Calculated properties

Task: estimate the DFT (r2SCAN) result for boron incorporated on the tantalum sublattice in Aurivillius-phase SrBi2Ta2O9 (Cmc21, orthorhombic) (remark: this charge state isn't settled).
Answer: local moment on the B atom (charge +3, in its PAW sphere) 0.00 μB and local moment on the B atom (charge +1, in its PAW sphere) -0.01 μB